Calculated properties

formula, case, method, remark, result
dissociation of adsorbed O2 into 2 O adatoms on Rh(111) with CO preadsorbed at 9.9 nm⁻², simulation cell of 1.01 nm² in the surface plane, harmonic transition-state theory on RPBE//rev-vdW-DF2, any barrier to entering the layer is left out, "log10 of the reactive uptake coefficient at 300 °C, excluding site blocking by the layer -7.1"
"TaF5* → TaF4* + F* on Ta-precovered, Al-terminated Al3Ta(110) (17.9 Ta/nm²)", simulation cell of 1.4 nm² in the surface plane, harmonic transition-state theory on rev-vdW-DF2, "this method missed its lab check on clean surfaces' barriers; may be too fast, as any rise to the separated fragments isn't counted", log10 of the probability of reaction per surface impingement from the gas at 300 °C 0.0
reaction Ir(Me-amd)(CO)2* → Ir(CH3NC(CH3)NCH2)(CO)2* + H* on Ir(111) precovered with 1.9 Me-amd per nm², "1.61 nm² cell, Me-amd: N,N'-dimethylacetamidinate", harmonic transition-state theory on RPBE//rev-vdW-DF2, "may be too fast, as any rise to the separated fragments isn't counted", "log10 of the reactive uptake coefficient at 300 °C, excluding site blocking by the layer -17.8"
SiH3CH3* scission to SiH2CH3* + H* on Si-terminated PtSi (011) (axis convention b < a < c) precovered by 7.6 F nm⁻², simulation cell of 1.58 nm² in the surface plane, harmonic transition-state theory on rev-vdW-DF2, "this method missed its lab check on clean surfaces' barriers; the layer has a lower arrangement that the search missed; the saddle has no imaginary mode on a rigid slab; the surface itself rearranges; counts from the reactant's rearranged layer; the top may be too high, as its layer is in a higher form than the reactant's; may include a further rebuilding of the surface; any barrier to entering the layer is left out", "log10 of the reactive uptake coefficient at 300 °C, excluding site blocking by the layer -6.3"
"elementary step AlH(CH3)2* → Al(CH3)2* + H* on NiAl(110) (Al/Ni termination, CH3 precoverage 7.5 nm⁻²)", simulation cell of 0.94 nm² in the surface plane, harmonic transition-state theory on optB88-vdW//rev-vdW-DF2, "the same calculation in rev-vdW-DF2 missed its lab check on clean surfaces' barriers; the layer has a lower arrangement that the search missed; counts from the reactant's rearranged layer; the top may be too high, as its layer is in a higher form than the reactant's", "log10 of the reactive uptake coefficient at 300 °C, excluding site blocking by the layer -0.7"
the reaction N2H4* → 2 NH2* on Mo(321) precovered with 10.8 F per nm², 1.11 nm² cell, harmonic transition-state theory on rev-vdW-DF2, this method missed its lab check on clean surfaces' barriers; any barrier to entering the layer is left out, "log10 of the reactive uptake coefficient at 300 °C, excluding site blocking by the layer 0.0"
reaction Ru(C6H6)(chd)* → Ru(C6H6)* + chd* on Ru(10-15) precovered with 5.9 CO per nm², "1.69 nm² cell, chd: 1,3-cyclohexadiene", harmonic transition-state theory on rev-vdW-DF2, "this method missed its lab check on clean surfaces' barriers; the barrier may be too high, as the path starts above the reactants' lowest state; any barrier to entering the layer is left out; DFT didn't follow the whole path; may be too fast, as any rise to the separated fragments isn't counted", "log10 of the reactive uptake coefficient at 300 °C, excluding site blocking by the layer 0.0"
dissociation of adsorbed Co(CO)4 into adsorbed Co(CO)3 and CO on the Al/Co-terminated CoAl(110) surface bearing 3.3 C2H5 per nm², simulation cell of 0.91 nm² in the surface plane, harmonic transition-state theory on r²SCAN+rVV10//rev-vdW-DF2, "the same calculation in rev-vdW-DF2 missed its lab check on clean surfaces' barriers; the barrier may be too high, as the path starts above the reactants' lowest state; the slab's lower magnetic state isn't used; may be too fast, as any rise to the separated fragments isn't counted", "log10 of the reactive uptake coefficient at 300 °C, excluding site blocking by the layer 0.0"
reaction AlH3(N(CH3)3)* → AlH3* + N(CH3)3* on Al/Ir-terminated IrAl(110) precovered with 6.8 Cl per nm², simulation cell of 1.02 nm² in the surface plane, harmonic transition-state theory on rev-vdW-DF2, "this method missed its lab check on clean surfaces' barriers; any barrier to entering the layer is left out; may be too fast, as any rise to the separated fragments isn't counted", "log10 of the reactive uptake coefficient at 300 °C, excluding site blocking by the layer 0.0"
the reaction AlH(CH3)2* → AlH(CH3)* + CH3* on Al/Sc-terminated Al3Sc(111) precovered with 8.6 Cl per nm², 1.16 nm² cell, harmonic transition-state theory on rev-vdW-DF2, this method missed its lab check on clean surfaces' barriers; any barrier to entering the layer is left out, "log10 of the reactive uptake coefficient at 300 °C, excluding site blocking by the layer -5.8"
"SiH3Cl* → SiH2Cl* + H* on I-precovered, Si-terminated TaSi2(10-12) (6.5 I/nm²)", simulation cell of 1.53 nm² in the surface plane, harmonic transition-state theory on RPBE//rev-vdW-DF2, "the barrier may be far too high, as the path may not begin at the reactant's lowest pose; the surface itself rearranges; the layer rearranges into a higher form than its reference, and a lower one may exist; the search may have missed a lower arrangement of the layer; getting through the layer probably has a higher barrier", "log10 of the reactive uptake coefficient at 300 °C, excluding site blocking by the layer -21.1"
splitting of adsorbed SiFI3 into adsorbed SiI3 and one fluorine adatom on the silicon-terminated (210) face of HfSi (axis lengths b < c < a), -, harmonic transition-state theory on r²SCAN+rVV10//rev-vdW-DF2, the same calculation in rev-vdW-DF2 missed its lab check on barriers; it probably has a faster way to split, log10 of the probability of reaction per surface impingement from the gas at 300 °C 0.0
surface reaction SiH2I2* → SiH2I* + I* on silicon-terminated tetragonal MoSi2(112) precovered with 2.4 (CH3)3CN/nm², simulation cell of 1.65 nm² in the surface plane, harmonic transition-state theory on rev-vdW-DF2, this method missed its lab check on clean surfaces' barriers; any barrier to entering the layer is left out, "log10 of the reactive uptake coefficient at 300 °C, excluding site blocking by the layer -5.1"
"Nb(CH3)3Cl2* → Nb(CH3)2Cl2* + CH3* on Cl-precovered, Si-terminated NbSi2(10-12) (7.8 Cl/nm²)", simulation cell of 1.53 nm² in the surface plane, harmonic transition-state theory on RPBE//rev-vdW-DF2, "the layer has a lower arrangement that the search missed; the surface itself rearranges; any barrier to entering the layer is left out; DFT didn't follow the whole path; may be too fast, as any rise to the separated fragments isn't counted", "log10 of the reactive uptake coefficient at 300 °C, excluding site blocking by the layer -19.8"
reaction Cu(hfac)(cod)* → Cu(cyclo[CH2CH2CHCHCH2CHCHCH])(hfac)* + H* on Al-terminated θ-CuAl2(001) precovered with 21.9 Cu per nm², "1.83 nm² cell, cod: 1,5-cyclooctadiene, hfac: hexafluoroacetylacetonate", harmonic transition-state theory on r²SCAN+rVV10//rev-vdW-DF2, "the same calculation in rev-vdW-DF2 missed its lab check on clean surfaces' barriers; the barrier may be far too high, as the path may not begin at the reactant's lowest pose; counts from the reactant's rearranged layer; the top may be too high, as its layer is in a higher form than the reactant's; the layer is metastable; may be too fast, as any rise to the separated fragments isn't counted", log10 of the probability of reaction per surface impingement from the gas at 300 °C 0.0
"SiHCl3(ads) → SiCl3(ads) + H(ads) on Si-terminated CoSi2(111), CO-precovered at 3.6 nm⁻²", simulation cell of 1.12 nm² in the surface plane, harmonic transition-state theory on RPBE//rev-vdW-DF2, "may be too fast, as any rise to the separated fragments isn't counted", "log10 of the reactive uptake coefficient at 300 °C, excluding site blocking by the layer -14.7"
"SiHCl3(ads) → SiCl3(ads) + H(ads) on Si-terminated Mo3Si(110), PF3-precovered at 3.7 nm⁻²", simulation cell of 1.35 nm² in the surface plane, harmonic transition-state theory on optB88-vdW//rev-vdW-DF2, "the same calculation in rev-vdW-DF2 missed its lab check on clean surfaces' barriers; any barrier to entering the layer is left out; may be too fast, as any rise to the separated fragments isn't counted", "log10 of the reactive uptake coefficient at 300 °C, excluding site blocking by the layer -2.4"
reaction RuF5* → RuF4* + F* on Ru/Si-terminated CsCl-type RuSi(110) precovered with 10.3 F per nm², simulation cell of 0.97 nm² in the surface plane, harmonic transition-state theory on rev-vdW-DF2, "this method missed its lab check on clean surfaces' barriers; the layer has a lower arrangement that the search missed; the surface itself rearranges; counts from the reactant's rearranged layer; the top may be too high, as its layer is in a higher form than the reactant's; the search may have missed a lower arrangement of the layer; may include a further rebuilding of the surface; the layer is metastable; any barrier to entering the layer is left out; no saddle was found on the path; may be too fast, as any rise to the separated fragments isn't counted", "log10 of the reactive uptake coefficient at 300 °C, excluding site blocking by the layer 0.0"
reaction Ru(EtCp)2* → Ru(cyclo[C(CHCH3)CHCHCHCH])(EtCp)* + H* on Al-terminated RuAl(100) precovered with 2.5 CH3 per nm², simulation cell of 1.61 nm² in the surface plane, harmonic transition-state theory on r²SCAN+rVV10//rev-vdW-DF2, "the same calculation in rev-vdW-DF2 missed its lab check on clean surfaces' barriers; any barrier to entering the layer is left out; may be too fast, as any rise to the separated fragments isn't counted", "log10 of the reactive uptake coefficient at 300 °C, excluding site blocking by the layer -6.1"